Formula, Space group, System, Theory, Remark, Magnetization M [μB per atom]
SrFe2P4O14, P-1, +3% biaxial strain in the (001) plane, PBEsol, not the ground state, 0.48
NbS4V, "Cmmm, no. 65", -, PBE, -, 0.18
rock-salt manganese(II) telluride, -, in the CrTe lattice, PBEsol, -, 2.16
VSn2S3Se3, P3m1, -, vdW-DF-cx, -, 0.12
cubic double perovskite CoO6Pb2Te, -, -, PBEsol, not the ground state, 0.31
Fe3SiSn, "R3m, no. 160", -1% (0001) biaxial strain, PBE, -, 1.07
Mo6NiS8, "R-3, no. 148", -, PBEsol, -, 0.04
Cr3Mn3Zn2C2, P-4m2, -0.75% biaxial strain in the (110) plane, PBEsol, -, 1.07
manganese dibromide (MnBr2), "C2/m, no. 12", -, PBE, -, 0.00
Rb4CuPBr3, P-6m2, -, PBE, -, 0.01
nickel(II) niobate (NiNb2O6), "P-1, no. 2", -, r2SCAN, -, 0.22
CdMnSe2, "Cm, no. 8", -1.6% (010) biaxial strain, PBEsol, -, 0.00
AlBi2FeO6, "R3, no. 146", +3% strain applied along the [0001] axis, PBE, -, 0.50
SrPbRu2O6, I-42m, +1% biaxial strain in the (001) plane, WC, -, 0.33
F5Fe4O3, "Cmcm, no. 63", -, PBE+U, not the ground state, 1.58
BiLa2O6Ru, "R3, no. 146", at 10 GPa, WC, -, 0.10